Compound; Case; Method; Remark; Result
isolated slab with 8 metal-atom layers built from bulk P21/c Hf0.5Zr0.5O2 in the (011) orientation; alternating Hf/Zr planes, under -1.5% in-plane biaxial strain, no adsorbates; r²SCAN on r²SCAN+rVV10 geometries; not checked against measurements; "γ_surf (mean of both faces, relative to the equally strained crystal) 1.68 J m-2; energy relative to the unstrained bulk monoclinic (P21/c) phase 501.2 meV per cation; energy of the equally strained parent crystal relative to the unstrained bulk monoclinic (P21/c) phase 23.4 meV per cation; absolute vacuum-level difference between the two surfaces 0.13 eV"
polar o-phase (Pca21) ZrO2 (111) film with 6 layers of metal ions and vacuum on both sides; polar axis: c, cell: 1x2 (92 Å²), adsorbates: OH⁻ (positive face) and H⁺ (negative face), pairs per cell: 2; one-shot HSE06 on r²SCAN+rVV10 orbitals and geometries; not checked against measurements; "γ_surf (mean of both faces, relative to the crystal and free H2O at 0 K) 0.91 J m-2; total energy referenced to the bulk monoclinic (P21/c) crystal and isolated H2O molecules at T = 0 K 279.3 meV per cation; energy of the parent bulk crystal relative to the bulk monoclinic (P21/c) phase 62.4 meV per cation; ΔE_rxn per pair of charges added to the faces (clean-slab reference, H2O consumed, exothermic if negative) -2.051 eV"
polar o-phase (Pca21) HfO2 (011) film with 12 layers of metal ions and vacuum on both sides; polar c axis, OH⁻ groups added to the positive face and H⁺ ions to the negative face, 1 of each per 37 Å² surface cell; PBEsol on r²SCAN+rVV10 geometries; not checked against measurements; "γ_surf (mean of both faces, relative to the crystal and free H2O at 0 K) 1.15 J m-2; total energy referenced to the bulk monoclinic (P21/c) crystal and isolated H2O molecules at T = 0 K 282.1 meV per cation; energy of the parent bulk crystal relative to the bulk monoclinic (P21/c) phase 60.0 meV per cation; ΔE_rxn per pair of charges added to the faces (clean-slab reference, H2O consumed, exothermic if negative) -3.918 eV"